Compound  Case  Functional  Remark  Result
GaN(0001) with its top Ga layer fully capped by NH2 and NH3 in a 3:1 ratio  O atom (in CHO2, which has no bond to the surface; bonded to C; accepting 2 H bonds from N; one of 2 alike) of reacted HCOOH (split into CHO2 (with no bond to the surface) and H (on N)), coverage 0.95 per nm²  HSE06 ΔSCF on r2SCAN+rVV10 geometries  not checked against measurements; the slab has an unscreened polarization field; other products may be lower  core-level O 1s binding-energy shift (relative to O bonded to C in gaseous HCOOH) -4.13 eV
InN (0001) surface, 2×2, In adatoms, otherwise adsorbate-free  neutral Si atom on In's site, 1.30 nm² cell  HSE06-D3(BJ)//r2SCAN+rVV10  r2SCAN+rVV10 missed its lab check; the polar slab has an unscreened field  segregation energy from the fifth atomic layer to an adatom's place (negative if favourable) 2.46 eV; segregation energy from the fifth atomic layer to the top atomic layer (a site that bears an adatom) (negative if favourable) 0.33 eV; segregation energy from the fifth atomic layer to the top atomic layer (a threefold site) (negative if favourable) 0.55 eV; segregation energy from the fifth atomic layer to the third atomic layer (negative if favourable) -0.46 eV
a-Mo45Si30C25  melt-quenched  GGA-PBEsol  some light atoms bonded to each other; a learned potential made the glass  density 7.17 g/cm³
amorphous SiO2 with 4.1 OH per nm²  gain peak (mostly the antisymmetric Si-O stretch of O bonded to two Si) in the infrared difference spectrum (after less before, reacting groups only, field normal to the surface, 20 cm-1 line width) of the step O-H* + SiMe3(NC4H8) → O-SiMe2(NC4H8)* + CH4, 1.5 nm² cell  r2SCAN+rVV10  such values missed their lab check in r2SCAN+rVV10; one small patch, and a learned potential made the glass; the product may have lower forms  harmonic wavenumber 1133 cm-1